Calculated properties

amorphous SiO2 surface with an OH density of 4.1 nm⁻², reaction O-H* + O-TiI3* → (O)2TiI2* + HI (later ligand exchange; following O-H* + TiI4 → O-TiI3* + HI; the grafted Ti is bonded to one O and one OH of the surface), lateral cell area of 1.45 nm²
functional: transition-state theory on rev-vdW-DF2//r2SCAN+rVV10
remark: r2SCAN+rVV10 missed its lab check on barriers; one patch of a glass that a learned potential made
log10 k (k in s⁻¹) at 100 °C: 6.8
log10 k (k in s⁻¹) at 200 °C: 7.9
log10 k (k in s⁻¹) at 300 °C: 8.6
log10 k (k in s⁻¹) at 400 °C: 9.1

β-Si3N4(0001) with respective NH2 and NH surface densities of 6.0 and 6.0 nm⁻², reaction N-SiF3* + NH3 → N-SiF2(NH2)* + HF (co-reactant's ligand exchange; following N-H* + SiF4 → N-SiF3* + HF; the grafted Si is bonded to one NH of the surface), lateral cell size 1.50 nm²
functional: transition-state theory on r2SCAN+rVV10
remark: this method missed its lab check on barriers; the products lie above the transition state
base-10 logarithm of the forward reaction rate constant (s⁻¹) from the adsorbed complex at 300 °C: 6.5
base-10 logarithm of the forward reaction rate constant (s⁻¹) from the adsorbed complex at 400 °C: 7.5

Ge(100)-(2×1):H with one H per dimer atom, etch step (*Ge)2(*GeH)Ge(OH) + H2O(g) + NH3(g) → (*Ge)(*GeH)Ge(OH)2 + *GeH + NH3(g) (H2O breaking the Ge-Ge back bond, with NH3 as the proton's relay), 1.28 nm² slab model
functional: transition-state theory on HSE06-D3(BJ)//r2SCAN+rVV10 with a ωB97M-V cluster correction
remark: r2SCAN+rVV10 missed its lab check on barriers; a barrierless path may exist
log10 k (k in s⁻¹, reaction from the adsorbed state, 25 °C): -20.4
log10 k (k in s⁻¹, reaction from the adsorbed state, 250 °C): -7.0
log10 k (k in s⁻¹, reaction from the adsorbed state, 600 °C): 0.2

otherwise hydrogen-terminated Si(001) 2x1 surface, reaction Si2Cl6(g) → Si2Cl5* + Cl* (dissociative adsorption) at neighbouring atoms of two dimers in one row (bare Si and bare Si), lateral cell area of 2.36 nm²
functional: transition-state theory on HSE06-D3(BJ)//r2SCAN+rVV10
remark: r2SCAN+rVV10 missed its lab check on barriers
log10 of the surface reaction rate constant in s⁻¹, starting from the adsorbed state, at 800 °C: 11.1
log10 of the surface reaction rate constant in s⁻¹, starting from the adsorbed state, at 1000 °C: 11.3